First-principles data

Calculations on free carriers (electrons) in SrCaP2 (P-62m) with HSE06 with spin–orbit coupling yield a thermopower at 900 K for a doping level of 1e+18 cm⁻³ of -701 μV/K, a thermopower at 900 K for a doping level of 1e+19 cm⁻³ of -518 μV/K, a thermopower at 900 K for a doping level of 1e+20 cm⁻³ of -328 μV/K and a thermopower at 900 K for a doping level of 1e+21 cm⁻³ of -157 μV/K.
With r2SCAN with spin–orbit coupling, we obtain for electrons in KMo3S3 (P63/m) (remark: The undoped crystal's own electrons and holes change the coefficient by 10 μV/K or more up to 10²⁰ per cm³ at 300 K, up to 10²⁰ at 600 K and up to 10²⁰ at 900 K, and the second set's often at heavier doping and lower temperature too. Those values hang on the overlap, and on giving electrons and holes the same relaxation time. r2SCAN can close a real gap. HSE06 gives these bands no gap) a thermopower at 900 K for a doping level of 1e+18 cm⁻³ of -3 μV/K, a thermopower at 900 K for a doping level of 1e+19 cm⁻³ of -3 μV/K, a thermopower at 900 K for a doping level of 1e+20 cm⁻³ of -2 μV/K and a thermopower at 900 K for a doping level of 1e+21 cm⁻³ of -16 μV/K.
With HSE06 with spin–orbit coupling, we obtain for holes in TiSn2O6 (P42/mnm) a thermopower at 900 K for a doping level of 1e+18 cm⁻³ of 695 μV/K, a thermopower at 900 K for a doping level of 1e+19 cm⁻³ of 497 μV/K, a thermopower at 900 K for a doping level of 1e+20 cm⁻³ of 302 μV/K and a thermopower at 900 K for a doping level of 1e+21 cm⁻³ of 130 μV/K.
With HSE06 with spin–orbit coupling, we obtain for free carriers (electrons) in BaCa2Te3 (P-3m1) a thermopower at 900 K for a doping level of 1e+18 cm⁻³ of -625 μV/K, a thermopower at 900 K for a doping level of 1e+19 cm⁻³ of -427 μV/K, a thermopower at 900 K for a doping level of 1e+20 cm⁻³ of -235 μV/K and a thermopower at 900 K for a doping level of 1e+21 cm⁻³ of -77 μV/K.
With r2SCAN with spin–orbit coupling, we obtain for holes in the valence band of Se2S (P2_1) a thermopower at 900 K for a doping level of 1e+18 cm⁻³ of 695 μV/K, a thermopower at 900 K for a doping level of 1e+19 cm⁻³ of 498 μV/K, a thermopower at 900 K for a doping level of 1e+20 cm⁻³ of 308 μV/K and a thermopower at 900 K for a doping level of 1e+21 cm⁻³ of 152 μV/K.
With r2SCAN with spin–orbit coupling, we obtain for electrons in C2H6BaN8O4 (C2/c) a thermopower at 900 K for a doping level of 1e+18 cm⁻³ of -778 μV/K, a thermopower at 900 K for a doping level of 1e+19 cm⁻³ of -579 μV/K, a thermopower at 900 K for a doping level of 1e+20 cm⁻³ of -380 μV/K and a thermopower at 900 K for a doping level of 1e+21 cm⁻³ of -177 μV/K.
With r2SCAN with spin–orbit coupling, we obtain for electrons in C2H8NNaO6P2 (P-1) a thermopower at 900 K for a doping level of 1e+18 cm⁻³ of -608 μV/K, a thermopower at 900 K for a doping level of 1e+19 cm⁻³ of -410 μV/K, a thermopower at 900 K for a doping level of 1e+20 cm⁻³ of -218 μV/K and a thermopower at 900 K for a doping level of 1e+21 cm⁻³ of -58 μV/K.
With r2SCAN with spin–orbit coupling, we obtain for free carriers (electrons) in Be2Si2AsP3 (C2) a thermopower at 900 K for a doping level of 1e+18 cm⁻³ of -607 μV/K, a thermopower at 900 K for a doping level of 1e+19 cm⁻³ of -412 μV/K, a thermopower at 900 K for a doping level of 1e+20 cm⁻³ of -233 μV/K and a thermopower at 900 K for a doping level of 1e+21 cm⁻³ of -104 μV/K.
With r2SCAN with spin–orbit coupling, we obtain for electrons in BaAu2P4 (Fddd) (remark: The undoped crystal's own electrons and holes change the coefficient by 10 μV/K or more up to 10¹⁹ per cm³ at 600 K and up to 10²⁰ at 900 K, and the second set's often at heavier doping and lower temperature too. Those values, of which some even have their sign reversed, hang on the gap, and on giving electrons and holes the same relaxation time. r2SCAN usually makes a gap too narrow. HSE06 gives these bands a gap of 0.75 eV) a thermopower at 900 K for a doping level of 1e+18 cm⁻³ of 135 μV/K, a thermopower at 900 K for a doping level of 1e+19 cm⁻³ of -36 μV/K, a thermopower at 900 K for a doping level of 1e+20 cm⁻³ of -290 μV/K and a thermopower at 900 K for a doping level of 1e+21 cm⁻³ of -130 μV/K.
With HSE06 with spin–orbit coupling, we obtain for holes in ScSeS (C2/m) a thermopower at 900 K for a doping level of 1e+18 cm⁻³ of 419 μV/K, a thermopower at 900 K for a doping level of 1e+19 cm⁻³ of 530 μV/K, a thermopower at 900 K for a doping level of 1e+20 cm⁻³ of 342 μV/K and a thermopower at 900 K for a doping level of 1e+21 cm⁻³ of 160 μV/K.
With r2SCAN with spin–orbit coupling, we obtain for holes in the valence band of Al3O3(PO4) (R3m) a thermopower at 900 K for a doping level of 1e+18 cm⁻³ of 860 μV/K, a thermopower at 900 K for a doping level of 1e+19 cm⁻³ of 662 μV/K, a thermopower at 900 K for a doping level of 1e+20 cm⁻³ of 464 μV/K and a thermopower at 900 K for a doping level of 1e+21 cm⁻³ of 267 μV/K.
With r2SCAN with spin–orbit coupling, we obtain for holes in the valence band of TlC4O2F2 (P-1) a thermopower at 900 K for a doping level of 1e+18 cm⁻³ of 824 μV/K, a thermopower at 900 K for a doping level of 1e+19 cm⁻³ of 626 μV/K, a thermopower at 900 K for a doping level of 1e+20 cm⁻³ of 427 μV/K and a thermopower at 900 K for a doping level of 1e+21 cm⁻³ of 231 μV/K.